First-principles data

1. monoclinic HfO2, Lu_{Hf}–F_{i} complex, charge -2, atom: F with 2 Hf at 2.18 to 2.26 Å, 7 O at 2.31 to 2.79 Å and 1 Lu at 2.44 Å, part of the defect: r²SCAN ground-state partial charge on fluorine from Bader analysis -0.80 e
2. AlN(0001) surface with three F atoms per four surface Al atoms, surface F atom (bonded to Al; 0.1 Å below the adsorbate-free surface's top heavy atom; one of 4 alike) beside intact adsorbed Hf(NMe2)4, adsorbed at a surface density of 1.00 × 10¹⁴ per cm²: r2SCAN on r2SCAN+rVV10 geometries (remark: the slab has an unscreened polarization field; partly dissociated, with a bond stretched by over 18%; a bond of the surface opens) Bader effective charge of fluorine in the ground state -0.86 e, Q_Bader of F (final state, incl. core-hole charge) -0.02 e, initial-state ΔBE(F 1s) range across like atoms (max − min) 0.58 eV
3. tetragonal Nb4N3 in I4/mmm, F_{i} migration, F on the N site with that atom kicked out in the ground state, at the highest saddle point for 3D diffusion, where F has 4 Nb and 3 N neighbors and host N is off-lattice: r²SCAN F Bader charge -0.82 e, V_Bader(F) 8.0 Å³
4. beta-Si3N4 (0001) (clean surface), F atom (bonded to N; one of 3 alike) of intact adsorbed NF3, adsorbed at a surface density of 0.67 × 10¹⁴ per cm²: r2SCAN on r2SCAN+rVV10 geometries (remark: the surface is metastable, as it has a lower form; at best metastable, as a reacted form is lower; less sure, as electrons probably drifted into a level that the hole pulls down) Q_Bader of F (final state, incl. core-hole charge) 0.21 e, core-hole-induced increase in the adsorbate's Bader electron count (overestimates CT) 0.49